Computed values

[ωB97M-V//r2SCAN+rVV10] Si(100)-(2×1), with one H on each dimer atom, etch step (*Si)2(*SiH)SiH + HF(g) → (*Si)2(*SiH)SiF + H2(g) (HF replacing H), 1.18 nm² cell (remark: r2SCAN+rVV10 missed its lab check on barriers): Ea from the adsorbed state = 1.50 eV, transition state energy with respect to the separated reactants = 1.29 eV, ETS − E_products(ads) = 2.30 eV, overall barrier including desorption (largest rise from any state to a later one) = 1.50 eV
[rev-vdW-DF2//r2SCAN+rVV10] bare Ir(111), reaction MoO2Cl* → MoO2* + Cl* (further dissociation; following MoO2Cl2 → MoO2Cl* + Cl*; the grafted Mo is bonded to three Ir of the surface), 1.02 nm² cell (remark: not checked against measurements): activation energy barrier (Ea) = 0.63 eV, reverse barrier = 0.17 eV
[rev-vdW-DF2//r2SCAN+rVV10] MoF6 → MoF5* + F* product state on amorphous HfO2 with 6.7 OH/nm² (relaxed, with one surface O detached and bound to Mo), reaction MoOF5* + H2 → MoHF5(OH)*, A = 1.19 nm² per cell (remark: not checked against measurements; one patch of a glass that a learned potential made; the precursor's own reaction is doubtful): activation barrier relative to the adsorbed state = 2.03 eV, ETS relative to the separated reactants = 1.97 eV, ΔE_rxn (separated reactants → adsorbed products) = 1.07 eV
[r2SCAN+rVV10] amorphous Si3N4 with 4.3 NH2 and 4.3 NH per 100 Å² of surface, reaction N-H* + Zr(NMe2)4 → N-Zr(NMe2)3* + HNMe2 (Zr(NMe2)4 = tetrakis(dimethylamido)zirconium), A = 1.16 nm² per cell (remark: this method missed its lab check on barriers; crowded by its periodic images; its edge-sharing tetrahedra may be unusually reactive; one patch of a glass that a learned potential made; the slab has a lower form): activation barrier relative to the adsorbed state = 0.25 eV, ETS relative to the separated reactants = -0.96 eV
[HSE06-D3(BJ)//r2SCAN+rVV10] α-quartz SiO2(0001) surface with 9.7 geminal OH groups per nm², etch step (*O)Si(OH)3 + H2O(g) → *OH + Si(OH)4(g) (H2O breaking the last Si-O back bond, with a neighbouring group of the surface as the proton's relay; once the site has reacted with 1 H2O), simulation cell of 1.44 nm² (remark: r2SCAN+rVV10 missed its lab check on barriers; a higher saddle may lie on the way): Ea (from the adsorbed state) = 1.86 eV, TS energy relative to isolated reactants = 1.22 eV, transition-state energy relative to the adsorbed products = 1.42 eV
[ωB97M-V//r2SCAN+rVV10] model native oxide of Mo: a-MoO3, 4.1 OH nm⁻², reaction C3H9OSi* + H* → C3H10OSi at a full inhibitor layer of (dimethylamino)trimethylsilane (bound by SiMe3(NMe2) + H* → SiC3H9* + C2H7N; 2.7 per nm²), A = 1.46 nm² per cell (remark: r2SCAN+rVV10 missed its lab check on layers' densities and losses; an approximate top, which may be no true saddle; one patch of a glass that a learned potential made): kinetic barrier = 1.12 eV
[r2SCAN+rVV10] bare W(110), reaction MoO2Cl2 → MoCl* + O* + O* + Cl* (in which further bonds part too), 1.13 nm² cell (remark: this method missed its lab check on barriers; a higher saddle may lie on the way; a lower path may exist; other bonds change too; the adsorbed molecule has a nearly broken bond): activation barrier relative to the adsorbed state = 0.13 eV
[HSE06-D3(BJ)//r2SCAN+rVV10] AlN(0001), with NH2 on three in four of the top Al atoms and NH3 on the rest, reaction AcOH → C2H3O2* + H* (AcOH = acetic acid), 1.00 nm² cell (remark: r2SCAN+rVV10 missed its lab check on barriers; the polar slab has an unscreened field): activation barrier relative to the adsorbed state = 0.02 eV, ETS relative to the separated reactants = -0.56 eV
[r2SCAN+rVV10] amorphous Al2O3 with 7.2 OH per nm², reaction triazole → C2H2N3* + H* (by N-H scission; triazole = 1,2,4-triazole), 1.11 nm² cell (remark: this method missed its lab check on barriers; includes a surface proton's move; one patch of a glass that a learned potential made; other bonds change too; the slab has a lower form): activation barrier relative to the adsorbed state = 0.84 eV
[r2SCAN on r2SCAN+rVV10 geometries] phosphosilicate glass with one P to eight Si (modelled as Si32P4O74), reaction P=O + NH3 → P(NH2)-OH of one molecule with one P=O bond, at one 1.45 Å bond picked for a low transition state, with the attacked P bonded to 4 O, and the double bond's O to 1 P (remark: barely checked against measurements; the glass is a bond-switching model; other bonds change too; probably about 0.2 eV too low, to judge by coupled cluster on molecules; includes the molecule's move from another atom, where it may react more easily): E_act with respect to the molecule's most favorable state next to the bond = 1.63 eV
[PBE0-D3(BJ) on r2SCAN+rVV10 geometries] Al3O3N with an amorphous structure, reaction Al-O + H2O → Al-OH + H-O of one molecule with one Al-O bond, one typical 1.79 Å Al–O bond, bonded neighbours: 2 O and 2 N for the target Al, 3 Al for the outgoing O, whose back-bonds lie at 89° and 131° to the bond (remark: barely checked against measurements; a learned potential made the glass; other bonds change too; probably about 0.2 eV too low, to judge by coupled cluster on molecules; the search is unsure in glasses with a metal; includes the molecule's move from another atom, where it may react more easily; the attacked bond doesn't fully break): E_act with respect to the molecule's most favorable state next to the bond = 0.61 eV
[r2SCAN+rVV10] clean RuO2(110) surface, etch step HF(g) → F (on 1 Ru) + H (on 1 O) (HF splitting its H-F bond, starting over Ru and O), surface area of 1.18 nm² per cell (remark: not checked against measurements; no saddle was found; r2SCAN+rVV10's magnetism here may be an artefact): Ea from the initial state of the path = 0.00 eV
[rev-vdW-DF2 on r2SCAN+rVV10 geometries] GeO2 with an amorphous structure, reaction Ge-O + H2 → Ge-H + H-O of one molecule with one Ge-O bond, for the bond with the lowest-energy transition state found (remark: barely checked against measurements; a learned potential made the glass; probably about 0.2 eV too low, to judge by coupled cluster on molecules; reducing the cations instead may be far more favourable): E_act with respect to the molecule's most favorable state next to the bond = 1.36 eV
[HSE06-D3(BJ)//r2SCAN+rVV10] (110) face of germanium capped with hydrogen atoms, reaction SiH4(g) + H* → SiH3* + H2(g) (exchange with a surface group; the molecule's Si atom gives one of its own H atoms to the leaving group, and takes the surface's) at a surface Ge atom, A = 1.36 nm² per surface cell (remark: not checked against measurements; a lower path may exist): Ea from the adsorbed state = 2.37 eV, ETS relative to separated reactants = 2.17 eV, barrier for the back reaction of the adsorbed products = 2.56 eV, overall energy barrier including desorption (largest rise from any state to a later one) = 2.37 eV
[rev-vdW-DF2//r2SCAN+rVV10] bare Pt(111), reaction Hf(NMe2)4 → C8H23HfN4* + H* (by C-H scission; Hf(NMe2)4 = tetrakis(dimethylamido)hafnium), 1.07 nm² cell (remark: r2SCAN+rVV10 missed its lab check on barriers; its electronic state is in doubt): activation barrier relative to the adsorbed state = 0.72 eV, ETS relative to the separated reactants = -2.76 eV
[rev-vdW-DF2//r2SCAN+rVV10] bare Co(0001), reaction Ru(dmbd)(CO)3 → Ru(dmbd)(CO)2* + CO* (dissociative adsorption; dmbd = 2,3-dimethylbutadiene), 0.84 nm² cell (remark: r2SCAN+rVV10 missed its lab check on barriers): Ea from the adsorbed state = 0.12 eV, ETS relative to separated reactants = -2.44 eV, reverse barrier = 0.60 eV, overall reaction barrier, maximum energy rise from any state to a subsequent state = 0.12 eV
[r2SCAN+rVV10] clean TiN(100) surface, reaction Hf(NMe2)4 → C8H23HfN4* + H* (by C-H scission, on the surface's metal atoms; Hf(NMe2)4 = tetrakis(dimethylamido)hafnium) at a full inhibitor layer of pyridine (bound by pyridine → C5H4N* + ½ H2; 4.5 per nm²), less one molecule per cell,, A = 1.78 nm² per cell (remark: not checked against measurements; a higher saddle may lie on the way; its electronic state is in doubt): activation barrier relative to the adsorbed state = 2.37 eV
[HSE06-D3(BJ)//r2SCAN+rVV10] otherwise clean Ge(001)-2×1 with one As atom at the other end of the first atom's dimer, reaction Cl* + H* → HCl(g) (recombinative desorption) at neighbouring atoms of two dimers in one row (Ge-Cl and Ge-H), A = 2.56 nm² per surface cell (remark: r2SCAN+rVV10 missed its lab check on barriers; no saddle was found): activation energy barrier (Ea) = 2.01 eV
[RPBE//r2SCAN+rVV10] otherwise clean GaP(001)-2×4 with mixed dimers, reaction C2H5* → H* + C2H4(g) (β-hydride elimination; the group's β H atom goes to a surface P atom that is bonded to its site) at the two atoms of one dimer (Ga-C2H5 and bare P), 2.36 nm² cell (remark: not checked against measurements): activation energy barrier (Ea) = 1.15 eV, barrier for the back reaction of the adsorbed products = 0.35 eV, overall energy barrier including desorption (largest rise from any state to a later one) = 1.15 eV
[RPBE//r2SCAN+rVV10] Ru (0001), bare, reaction Hf(OiPr)4 → Hf(OiPr)3* + OiPr* (Hf(OiPr)4 = tetraisopropoxohafnium), A = 1.57 nm² per cell (remark: r2SCAN+rVV10 missed its lab check on barriers; the saddle may be that of another motion): activation barrier relative to the adsorbed state = 0.32 eV, ETS relative to the separated reactants = 1.30 eV
[r2SCAN+rVV10] porous organosilica glass (SiCOH) with Me/Si = 2/3 (simulation cell: Si27C18O45H54), reaction Si-CH3 + H2O → Si-OH + CH4 of one molecule with one Si-CH3 bond, for one 1.84 Å Si–C bond selected for low transition-state energy, attacked Si coordinated by 3 O and 1 C, leaving C by 3 H and 1 Si, at 110°, 111° and 111° to the breaking bond (remark: barely checked against measurements; the glass is a bond-switching model; probably about 0.2 eV too low, to judge by coupled cluster on molecules): E_act with respect to the molecule's most favorable state next to the bond = 1.94 eV
[HSE06-D3(BJ)//r2SCAN+rVV10] 4H-SiC(000-1) with bilayer-height steps and H termination away from the reaction site, reaction SiCl3CH3(g) → SiCl2CH3* + Cl* (dissociative adsorption) at two neighbouring atoms of a step's edge (bare Si and bare Si), A = 2.62 nm² per surface cell (remark: r2SCAN+rVV10 missed its lab check on barriers; a barrierless path may exist; a higher saddle may lie on the way; a spin crossing wasn't calculated; a structure isn't fully relaxed): Ea from the adsorbed state = 0.34 eV, overall reaction barrier, maximum energy rise from any state to a subsequent state = 0.34 eV
[HSE06-D3(BJ)//r2SCAN+rVV10 with a ωB97M-V cluster correction] Si0.5Ge0.5(100) with each Si–Ge dimer capped by OH at Si and H at Ge, alternating sides along the row, etch step (*Ge)(*GeH)(*Si)Si(OH) + HCl(g) → (*Ge)(*GeH)(*Si)SiCl + H2O(g) (HCl replacing OH), 1.22 nm² surface cell, reaction at Si breaking its 1.66 Å bond, initial-state bond distances 1.66 Å (O), 2.36 Å (Si), 2.40 Å (Ge) and 2.47 Å (Ge) (remark: r2SCAN+rVV10 missed its lab check on barriers; one random arrangement of the alloy): Ea (from the adsorbed state) = 0.82 eV, TS energy relative to isolated reactants = 0.40 eV, transition-state energy relative to the adsorbed products = 1.04 eV